| compound | case | method | remark | desorption rate constant at 200 °C, log10(k/s⁻¹) | desorption rate constant at 300 °C, log10(k/s⁻¹) | desorption rate constant at 400 °C, log10(k/s⁻¹) |
|---|---|---|---|---|---|---|
| CH3CH2CH3 adsorbed on Si-terminated MnP-type RhSi(011) (axes b < a < c) | - | detailed balance with unit sticking on r2SCAN+rVV10//rev-vdW-DF2 | the same calculation in rev-vdW-DF2 missed its lab check on binding energies | 11.1 | 11.7 | 12.1 |
| AlH(CH3)Cl(ads) on Al3Sc(111) with Al/Sc termination | - | detailed balance with unit sticking on optB88-vdW//rev-vdW-DF2 | the same calculation in rev-vdW-DF2 missed its lab check on binding energies; some starts fell apart, so it may be short-lived | -0.3 | 2.7 | 4.8 |
| Mo((CH3)3CN)2Cl2 adsorbed on Mo(110) | - | detailed balance with unit sticking on RPBE//rev-vdW-DF2 | the same calculation in rev-vdW-DF2 missed its lab check on binding energies; some starts fell apart, so it may be short-lived | -4.7 | -0.4 | 2.6 |
| AlHCl2(ads) on NiAl(110) with Al/Ni termination | - | detailed balance with unit sticking on r2SCAN+rVV10//rev-vdW-DF2 | the same calculation in rev-vdW-DF2 missed its lab check on binding energies | -6.5 | -2.5 | 0.3 |
| I_ad on Cu(111) | - | detailed balance with unit sticking on r2SCAN+rVV10//rev-vdW-DF2 | the same calculation in rev-vdW-DF2 missed its lab check on binding energies | -19.0 | -13.2 | -9.2 |
| Rh(cod)Cp adsorbed on Rh(211) | cod: 1,5-cyclooctadiene | detailed balance with unit sticking on optB88-vdW//rev-vdW-DF2 | the same calculation in rev-vdW-DF2 missed its lab check on binding energies | -14.5 | -8.7 | -4.6 |
| CH3 adsorbed on Al/Rh-terminated RhAl(110) | - | detailed balance with unit sticking on rev-vdW-DF2 | this method missed its lab check on binding energies | -3.2 | 0.2 | 2.5 |
| Al(CH3)2Cl adsorbate on Al3Ta(110), Al-terminated | - | detailed balance with unit sticking on optB88-vdW//rev-vdW-DF2 | the same calculation in rev-vdW-DF2 missed its lab check on binding energies | 3.0 | 5.5 | 7.3 |
| Co(EtCp)2 adsorbed on Si-terminated CoSi2(111) | - | detailed balance with unit sticking on r2SCAN+rVV10//rev-vdW-DF2 | the same calculation in rev-vdW-DF2 missed its lab check on binding energies | -0.2 | 3.2 | 5.5 |
| H2 adsorbed on Co/Si-terminated CoSi(100) | - | detailed balance with unit sticking on rev-vdW-DF2 | this method missed its lab check on binding energies | 8.5 | 9.6 | 10.3 |
| SiFI3 adsorbate on a Mo/Si-terminated (110) slab of tetragonal MoSi2 | - | detailed balance with unit sticking on optB88-vdW//rev-vdW-DF2 | the same calculation in rev-vdW-DF2 missed its lab check on binding energies | -15.3 | -9.6 | -5.7 |
| SiO(ads) on Si-terminated TiSi2(111), C54 phase | - | detailed balance with unit sticking on rev-vdW-DF2 | this method missed its lab check on binding energies | -7.0 | -2.9 | 0.0 |
| adsorbed AlH3(N(CH3)3) on CoAl(110) with Al/Co termination | - | detailed balance with unit sticking on rev-vdW-DF2 | this method missed its lab check on binding energies | -18.8 | -12.6 | -8.3 |
| SiBr3N(CH3)2 on tetragonal WSi2(112) with Si termination | - | detailed balance with unit sticking on rev-vdW-DF2 | this method missed its lab check on binding energies | 8.6 | 10.4 | 11.6 |
| CH2NH on Ru(10-11) | - | detailed balance with unit sticking on r2SCAN+rVV10//rev-vdW-DF2 | the same calculation in rev-vdW-DF2 missed its lab check on binding energies | -10.7 | -5.7 | -2.2 |
| CH3Cl adsorbate on RuAl(100), Al-terminated | - | detailed balance with unit sticking on r2SCAN+rVV10//rev-vdW-DF2 | the same calculation in rev-vdW-DF2 missed its lab check on binding energies | 10.8 | 11.3 | 11.7 |